Computed values

Calculations on the reaction Ni(CH3C(O)CHC(CH2)O)(acac)* → Ni(acac)* + CH3C(O)CHC(CH2)O* on Si-terminated NiSi2(111) (acac: acetylacetonate) with optB88-vdW//rev-vdW-DF2 (remark: the same calculation in rev-vdW-DF2 missed its lab check; the barrier may be too low, as DFT didn't follow the whole path; the barrier may be far too high, as the path may not begin at the reactant's lowest pose) yield an activation barrier from the adsorbed reactant of 0.74 eV. Calculations on an In atom (neighbours O at 2.09, 2.10, 2.12, 2.16 and 2.22 Å; nearest metal Zn at 3.12 Å; 2.29 Å from the defect) at an O vacancy (charge +2; the missing O was bonded to 4 In; nearest metals In at 2.3 Å, In at 2.3 Å, In at 2.5 Å, In at 2.6 Å and Ga at 3.7 Å) in amorphous In-Ga-Zn oxide (In:Ga:Zn = 4:1:1) with LAK ΔSCF on r2SCAN geometries (remark: not checked against measurements; a learned potential made the glass; without the cell's charged background, about 0.2 eV higher per unit of positive charge) yield a core-level In 3d binding-energy shift (relative to its element's mean in the defect-free film) of 0.44 eV. Calculations on Al replacing Si at a stacking fault with (110) fault plane in tungsten disilicide [#139] (fault vector 1/4[1-11]) with r2SCAN yield a Bader charge of Al (on the site nearest the fault plane) of 2.08 e, a distance from Al to its nearest atom (on the site nearest the fault plane) of 2.575 Å, a Bader charge of Al (far from the fault) of 2.08 e, a distance from Al to its nearest atom (far from the fault) of 2.569 Å and a relaxation volume (far from the fault) of 2.2 Å³. With HSE06 on r2SCAN geometries, we obtain for an In atom (neighbours O at 2.09, 2.12, 2.20, 2.21 and 2.25 Å; nearest metal In at 3.09 Å; 2.49 Å from the defect) at an O vacancy holding two H (charge +1; as two H on metals; the missing O was bonded to 3 In and 1 Zn; nearest metals In at 2.0 Å, Zn at 2.1 Å, In at 2.3 Å, In at 2.5 Å and Zn at 3.6 Å) in a-InGaZnO (In:Ga:Zn = 2:1:2) (remark: a learned potential made the glass; the structure isn't a minimum in HSE06; this method's Ga and In couplings were 30 to 70% too small in two measured radicals; the isotropic part lacks core polarization; this form is never the stable one in HSE06) an isotropic ¹¹⁵In hyperfine coupling of -67.0 MHz, a principal ¹¹⁵In hyperfine value (smallest in size) of -61.8 MHz, a principal ¹¹⁵In hyperfine value (middle in size) of -68.6 MHz and a principal ¹¹⁵In hyperfine value (largest in size) of -70.4 MHz. Calculations on a pseudomorphic Co film on Au(111) with r2SCAN+rVV10 (remark: this method missed its lab check on wetting) yield a binding energy per atom of the first monolayer against free atoms (positive if bound) of 3.83 eV and an energy per atom to bury the first monolayer under the substrate's top layer of -0.61 eV. Calculations on a C atom (in C9H24HfN3; bonded to 3 H and N; C-N 1.48 Å; one of 2 alike) of the adsorbed product of the step Hf(NEtMe)4 → Hf(NEtMe)3* + NEtMe* on bare monoclinic HfO2(-111) (coverage 0.76 per nm²) with r2SCAN on r2SCAN+rVV10 geometries (remark: the product may have lower forms) yield a Bader charge of C (ground state) of 0.26 e, a Bader charge of C (with the core hole, counting its charge) of -0.81 e, an adsorbate's gain of Bader electrons with the core hole (which overstates the charge transfer) of 0.18 and a range of the initial-state C 1s shifts over the like atoms (highest less lowest) of 0.18 eV. With r2SCAN on r2SCAN+rVV10 geometries, we obtain for reacted SF4 (split into F2OS (with O from the slab, with no bond to the surface), HF (with H from the slab, with no bond to the surface) and F (on Al)) on amorphous Al2O3 with 7.2 OH groups/nm² (coverage 0.90 × 10¹⁴ cm⁻²) (remark: one small patch, and a learned potential made the glass; the surface is metastable, as it has a lower form; other products may be lower) a shift of the vacuum level by the adsorbate (relative to the adsorbate-free surface) of 0.44 eV. With r2SCAN, we obtain for an O vacancy near the interface of SiO2 on Si0.75Ge0.25(110) strained to Si (4.7 Å into the amorphous SiO2 from interface 2, at a site bonded to 2 Si) (remark: one site in one model; one charge is only metastable; the same calculation in HSE06 missed its lab check) a transition level above valence band of Si0.75Ge0.25 (+2/+1) of -0.03 eV, a transition level above valence band of Si0.75Ge0.25 (+2/0) of -1.48 eV and a transition level above valence band of Si0.75Ge0.25 (+1/0) of -2.93 eV. With HSE06 (relaxed in HSE06), we obtain for an interstitial H2 molecule in amorphous In-Zn oxide (In:Zn = 1:2) (mean over sites beside voids, Fermi level at the conduction band minimum, against H2 gas) (remark: a learned potential made the glass; not checked against measurements) a formation energy (charge 0, where H2 stays whole) of 0.38 eV. With ωB97X-D3(BJ), we obtain for gaseous SnH3(SiH3)⁺ (doublet, cation of: trihydrido(silyl)tin) a zero-point energy of 1.180 eV, a lowest harmonic wavenumber of 93 cm-1 and a highest harmonic wavenumber of 2327 cm-1. Calculations on the reaction Ta(CH3)3Cl* + AlH3Cl* → TaH(CH3)3Cl* + AlH2Cl* on the Al-terminated Al3Ta(110) surface with harmonic transition-state theory on optB88-vdW//rev-vdW-DF2 (remark: the same calculation in rev-vdW-DF2 missed its lab check on barriers) yield a log10 of the forward rate constant in s⁻¹ (200 °C, per site at unit coverages) of 7.3, a log10 of the forward rate constant in s⁻¹ (300 °C, per site at unit coverages) of 8.4, a log10 of the forward rate constant in s⁻¹ (400 °C, per site at unit coverages) of 9.2 and a log10 of the backward rate constant in s⁻¹ (300 °C, per site at unit coverages) of 8.0. Calculations on an intrinsic (111) stacking fault in compositionally disordered zinc-blende Ga0.5Al0.5P (without solute segregation) with HSE06 on r2SCAN geometries (remark: the same calculation in r2SCAN missed its lab check) yield a fault energy of 29.0 mJ/m². Calculations on the gas-phase reaction Al(iBu)3 + NH3 → Al(iBu)2(NH2) + isobutane with transition-state theory on ωB97M-V//PBE0-D3(BJ) (remark: not checked against measurements; the barrier from the reactants' complex may be much higher) yield a log10 of the rate per molecule in s⁻¹ under 100 Pa of the co-reactant (200 °C) of 0.0, a log10 of the rate per molecule in s⁻¹ under 100 Pa of the co-reactant (300 °C) of 0.5 and a log10 of the rate per molecule in s⁻¹ under 100 Pa of the co-reactant (400 °C) of 0.8. With r2SCAN, we obtain for a Zn atom (bonded to 4 O; 3.68 Å from the defect) at an O vacancy holding two H (charge 0; as two H on metals; the missing O was bonded to 2 Ga and 2 Zn; nearest metals Ga at 1.9 Å, Zn at 2.3 Å, Zn at 2.7 Å, Zn at 3.0 Å and Ga at 3.0 Å) in amorphous Ga-Zn oxide (Ga:Zn = 1:1) (remark: such values missed their lab check; a learned potential made the glass; the sign means little, as η is near 1) a quadrupole coupling C_Q of ⁶⁷Zn of 14.5 MHz and a field-gradient asymmetry η of 0.93. With r2SCAN on r2SCAN+rVV10 geometries, we obtain for the reaction Si-CH3 + CH3OH → Si-OCH3 + CH4 of one molecule with one Si-CH3 bond in hydrogenated amorphous silicon carbonitride (SiCN:H) with 39% H (modelled as Si36N22C28H54) (lowest found in a search over such bonds) (remark: the same calculation in r2SCAN+rVV10 missed its lab check on reaction energies; the glass is a bond-switching model) a reaction energy (from the free gas and the empty glass, with the by-product removed to the gas, negative if favourable) of -1.47 eV. Calculations on the reaction Ru(Me-amd)2(CO)2* → Ru(Me-amd)2(CO)* + CO* on Ru(0001) precovered with 12.6 Si per nm² (1.59 nm² cell, Me-amd: N,N'-dimethylacetamidinate) with RPBE//rev-vdW-DF2 (remark: the layer has a lower arrangement that the search missed; the surface itself rearranges; the layer rearranges into a lower form than its reference; the search may have missed a lower arrangement of the layer; DFT didn't follow the whole path) yield an energy of the transition state relative to the gas-phase reactant of 2.06 eV. Calculations on an N atom (in N2, which has no bond to the surface; bonded to N; one of 2 alike) of reacted N2O (split into N2 (with no bond to the surface) and O (on Ge)) on bare (100)-oriented germanium surface with asymmetric dimers in a primitive (2×2) pattern (coverage 0.78 × 10¹⁴ cm⁻²) with r2SCAN+rVV10 (remark: other products may be lower) yield a bond length N-N of 1.09 Å and a height above the adsorbate-free surface's top heavy atom of 2.1 Å. With HSE06, we obtain for Li on In's site in ZnInGaO4 [R3m] (remark: this charge state isn't settled) a distance from the Li atom to its nearest neighbour, O (charge +2) of 1.84 Å, a displacement of the Li atom from the lattice site (charge +2) of 0.79 Å, a distance from the Li atom to its nearest neighbour, O (charge +1) of 1.89 Å, a displacement of the Li atom from the lattice site (charge +1) of 0.58 Å, a distance from the Li atom to its nearest neighbour, O (charge -1) of 2.00 Å and a displacement of the Li atom from the lattice site (charge -1) of 0.29 Å. Calculations on Al(CH3CH(CH2)CH3) adsorbate on CoAl(110) with mixed Al/Co termination with RPBE//rev-vdW-DF2 (remark: the same calculation in rev-vdW-DF2 missed its lab check) yield a formation energy (against Al(s), CH4(g) and H2(g)) of 1.93 eV. Calculations on the complex formed by hydrogen in an interstitial position and a nitrogen vacancy in h-boron nitride (at the measured lattice, charge -1, spin 1/2, about Cs symmetry, nucleus: N with 3 B at 1.44 to 1.45 Å, 3.28 Å from the atom with the most spin, mean of 2 alike) with HSE06 yield a net p spin on the atom (in its PAW sphere) of 0.004 electrons. With HSE06 on r2SCAN geometries, we obtain for an In atom (neighbours O at 2.08, 2.13, 2.14, 2.18 and 2.20 Å; H at 2.09 Å; nearest metal Ga at 2.91 Å; 2.09 Å from the defect) at an O vacancy holding two H (charge +1; as H2; the missing O was bonded to 2 In, 1 Ga and 1 Zn; nearest metals Zn at 2.3 Å, In at 2.3 Å, In at 2.5 Å, Ga at 2.5 Å and In at 3.3 Å) in a-InGaZnO (In:Ga:Zn = 1:2:1) (remark: a learned potential made the glass; this form is never the stable one in HSE06) a net s spin on the atom (in its PAW sphere) of 0.016 electrons, a net p spin on the atom (in its PAW sphere) of 0.025 electrons and a net d spin on the atom (in its PAW sphere) of 0.011 electrons. Calculations on zirconium replacing aluminum in Al7 N8 Sc1 [#8] (alloy with ordered site occupancy, 2a crystallographic site with 4 adjacent nitrogen atoms, 1.91 Å away on average) with r2SCAN (remark: the spin is unsure) yield a unpaired electrons (charge +1) of 0.0, a unpaired electrons (charge 0) of 1 and a local moment on the Zr atom (charge 0, in its PAW sphere) of 0.26 μB. Calculations on layered hexagonal (held flat) AlN with Zn on 16.7% of the cation sites and Hf on 16.7% of the cation sites (stress-free, one quasi-random Al32Zn8Hf8N48 cell) with r2SCAN+rVV10 yield a mean Bader charge of Al of 2.52 e, a mean Bader charge of Zn of 1.13 e, a mean Bader charge of Hf of 2.35 e and a mean Bader charge of N of -2.26 e. Calculations on a nitrogen–gallium divacancy in gallium(III) nitride (charge +2, spin 1, about Cs symmetry, nucleus: Ga with 4 N at 1.93 to 1.95 Å, 1.93 Å from the atom with the most spin, mean of 2 alike) with PBEsol on HSE06 geometries yield a quadrupole coupling eQVzz/h of ⁶⁹Ga of 11.1 MHz and a net spin on the atom (in its Voronoi cell) of -0.003 electrons. With r2SCAN, we obtain for Sc-doped wurtzite GaN with Sc on 25% of cation sites ((0001) thin film, in-plane biaxial strain +1%, one Ga36Sc12N48 quasirandom supercell, homogeneous ferroelectric switching along the path through the planar h-BN-like configuration) a spontaneous polarization (half the charge switched along c) of 116.5 μC/cm². Calculations on randomly distributed Mo vacancies in Al1 Mo3 [#223] (Mo-site fraction 8%, overall site fraction 6.2/100) with PBEsol yield a root-mean-square displacement of the atoms from their lattice sites of 0.07 Å and a largest principal strain against the perfect crystal at equal volume (in any cell, uncertain by up to 2 points) of 0.4 %. Calculations on the gas-phase dissociative ionization e⁻ + BH2(OtBu) → BH(OtBu)⁺ + H + 2 e⁻ with r2SCAN-D4//ωB97X-D3(BJ) (remark: not checked against measurements) yield a thermochemical threshold energy at 0 K of 10.08 eV. With LDA, we obtain for wurtzite GaN with Li on 2.08% of the cation sites and Si on 4.17% of the cation sites (stress-free, one quasi-random Ga45Si2LiN48 cell) (remark: not checked against measurements) a longitudinal sound speed along c at open circuit of 8.17 km/s. With CCSD(T)//ωB97X-D3(BJ), we obtain for gaseous TeH(SiMe3) (name: hydrido(trimethylsilyl)tellurium) (remark: not checked against measurements; the ion is at best metastable) an adiabatic electron affinity of -0.21 eV and an anion vertical detachment energy of 1.23 eV. Calculations on a W atom (bonded to 1 O at 1.85 Å and 7 W at 2.62 to 3.23 Å; 3.1 Å from the defect's centre; in the electrode's outer plane that the polarization points away from) at F on O's site (1.9 Å into the orthorhombic Hf0.5Zr0.5O2 from the electrode's outer plane that the polarization points away from) in a stack of metal–insulator–metal stack of o-Hf0.5Zr0.5O2 and two W(001) contacts, enriched in oxygen by 6.0 atoms per nm² with r2SCAN (remark: one small model of the interface; the stack has a lower, rebuilt form) yield a Bader charge of W (ground state) of 0.61 e. Calculations on Si-O cleavage in Si(OH)3-OPO(OH)2 (cluster model of PSG, etchant: HF, solvent: water) (with 3 extra explicit water molecules and 1 M etchant, via an associative route) with ωB97M-V/SMD//B3LYP-D4 (remark: this method missed its lab check) yield a Gibbs energy barrier at 25 °C (largest rise from the reactants or any minimum reached first) of 34.2 kJ/mol, a log10 of the Eyring rate per bond in s⁻¹ (25 °C, 1 mol/L of etchant) of 6.8 and a log10 of the second-order Eyring rate constant per bond in L mol⁻¹ s⁻¹ (25 °C, dilute limit) of 8.2. With r2SCAN molecular dynamics, we obtain for the recoil ejection of Si(CH3)2 from the surface of amorphous SiO2 with 4.1 Si-CH3 per nm² (COM kick to Si(CH3)2 along the outward normal, E_recoil = 15.83 eV, 2 Si-O bonds to slab, group's Si at depth 2.64 Å from topmost atom, A_cell = 1.45 nm², T = 0 K, one run) (remark: a learned potential made the glass) a gain in potential energy (at 7.45 fs) of 1.96 eV, a gain in potential energy (at 15.94 fs) of 4.49 eV, a gain in potential energy (at 24.02 fs) of 5.93 eV, a gain in potential energy (at 35.1 fs) of 6.97 eV, a gain in potential energy (at 46.32 fs) of 7.63 eV and a gain in potential energy (at 57.96 fs) of 8.40 eV.